- NaMg₄Pd₅ in P4/mmm, No. 123: r2SCAN average Na Bader charge 0.76 e, average Mg Bader charge 1.58 e, average Pd Bader charge -1.42 e
- CsTlBeBr₄ in P2₁/m, No. 11: r2SCAN+rVV10 average Cs Bader charge 0.86 e, average Tl Bader charge 0.70 e, average Be Bader charge 1.69 e, average Br Bader charge -0.81 e
- C₄H₉N₃O₆ in P1, No. 1: r2SCAN+rVV10 average C Bader charge 0.90 e, average H Bader charge 0.39 e, average O Bader charge -0.91 e, average N Bader charge -0.54 e
- CeI₃Br in Cmcm, No. 63: r2SCAN+rVV10 average Ce Bader charge 1.88 e, average I Bader charge -0.46 e, average Br Bader charge -0.51 e
- Rb₂Li₂GeO₄ in P-1, No. 2: r2SCAN average Rb Bader charge 0.84 e, average Li Bader charge 0.89 e, average Ge Bader charge 2.34 e, average O Bader charge -1.45 e
- Hf₃Ru₄Ga in R-3m, No. 166: r2SCAN average Hf Bader charge 1.59 e, average Ru Bader charge -1.25 e, average Ga Bader charge 0.24 e
- SrPd₃Ga₅ in Cmcm, No. 63: r2SCAN average Sr Bader charge 1.46 e, average Pd Bader charge -0.95 e, average Ga Bader charge 0.28 e
- V3MoRh6 in P21/m: r2SCAN average V Bader charge 1.14 e, average Mo Bader charge 0.59 e, average Rh Bader charge -0.67 e
- YZnAsS in R-3m: r2SCAN average Y Bader charge 1.98 e, average Zn Bader charge 0.60 e, average As Bader charge -1.26 e, average S Bader charge -1.32 e
- Cm5Ru2O12 in C2/m: r2SCAN ⟨q_Bader⟩(Cm) 2.14 e, average Ru Bader charge 1.92 e, average O Bader charge -1.21 e
- FeSn(BO₃)₂ in P-1, No. 2: r2SCAN+U average Fe Bader charge 1.55 e, average Sn Bader charge 2.65 e, average B Bader charge 2.42 e, average O Bader charge -1.51 e
- Ca₂Rh₄SnSb₃ in P-4m2, No. 115: r2SCAN average Ca Bader charge 1.44 e, average Rh Bader charge -0.85 e, average Sn Bader charge 0.41 e, average Sb Bader charge 0.03 e
- Ta₅W₄Au in P4/mmm, No. 123: r2SCAN average Ta Bader charge 0.82 e, average W Bader charge -0.70 e, average Au Bader charge -1.32 e
- Ag₃TeS in R-3, No. 148: r2SCAN average Ag Bader charge 0.21 e, average Te Bader charge -0.23 e, average S Bader charge -0.40 e
- HfTi₂Si₂ in P4/mbm, No. 127: r2SCAN average Hf Bader charge 0.86 e, average Ti Bader charge 1.15 e, average Si Bader charge -1.58 e
- HfNiAuAl in P-3m1, No. 164: r2SCAN average Hf Bader charge 1.74 e, average Ni Bader charge -1.47 e, average Au Bader charge -1.92 e, average Al Bader charge 1.65 e
- Y₄Ta₂Al₃C₃ in C2/c, No. 15: r2SCAN average Y Bader charge 1.64 e, average Ta Bader charge 1.25 e, average Al Bader charge -0.95 e, average C Bader charge -2.07 e
- CrPt6Ag in P4/mmm: r2SCAN average Cr Bader charge 1.24 e, average Pt Bader charge -0.26 e, average Ag Bader charge 0.31 e
- NaAlSeS in I2₁2₁2₁, No. 24: r2SCAN average Na Bader charge 0.86 e, average Al Bader charge 2.30 e, average Se Bader charge -1.55 e, average S Bader charge -1.61 e
- C₁₄H₈N₂ in P2₁/c, No. 14: r2SCAN+rVV10 average C Bader charge 0.14 e, average H Bader charge 0.08 e, average N Bader charge -1.29 e
- Li₃Co₂GaO₆ in P-3m1, No. 164: r2SCAN+U average Li Bader charge 0.90 e, average Co Bader charge 1.47 e, average Ga Bader charge 1.97 e, average O Bader charge -1.27 e
- CaLaCu₂Si₂ in P-3m1, No. 164: r2SCAN average Ca Bader charge 1.42 e, average La Bader charge 1.55 e, average Cu Bader charge -0.56 e, average Si Bader charge -0.93 e
- Zr2CuAg in Pmma: r2SCAN average Cu Bader charge -0.71 e, average Ag Bader charge -0.84 e
- CaAgGe₂ in Pnma, No. 62: r2SCAN average Ca Bader charge 1.42 e, average Ag Bader charge -0.25 e, average Ge Bader charge -0.58 e